compound  space group  functional  width of the transparency window above the lowest plasmon [eV]  energy width of the hyperbolic regime [eV]  CIELAB chroma  lightness index L*  a* (CIE 1976 L*a*b*)  b*
CsI3Br  P-6m2  r2SCAN+rVV10  1.67  4.06  1  68  0.00  1
PtBaAs  P6_3/mmc  r2SCAN  0.00  0.50  15  74  5  14
half-Heusler AuLiSb  -  r2SCAN  0.00  0.00  56  76  12  54
CaTaN2  P63/mmc  r2SCAN+rVV10  0.81  0.09  4  58  0.00  -4
Cu2NaS2  Pnnm  r2SCAN+rVV10  0.21  1.38  28  49  22  16
NiThAsN  P4/nmm  r2SCAN+rVV10  0.00  0.62  5  65  5  -1
InPd3Mg3Sb2  P3m1  r2SCAN  0.00  0.00  48  81  6  48
ordered SrBiI0.5Br0.5  P4/nmm  r2SCAN  0.00  2.18  46  80  -2  46
ScN6  P6_3/m  r2SCAN  0.00  0.00  10  69  -10  -3
Cs2SbBr6  Fm-3m  r2SCAN+rVV10  1.26  0.00  7  40  3  -7
ordered Na0.5Li2.5Sn  P4/mmm  r2SCAN  0.50  0.00  52  42  38  -37
PbTlTe2Cl2  P4mm  r2SCAN+rVV10  0.00  1.98  26  72  16  21
Rb3Cl2  R-3m  r2SCAN  5.30  1.24  63  52  -19  60
NbBr2F2  I4/mmm  r2SCAN  1.20  0.68  6  51  6  1
AgLi4I  R-3m  r2SCAN+rVV10  0.00  0.84  26  84  -1  26
AlPtSi  F-43m  r2SCAN  0.00  0.00  43  70  33  27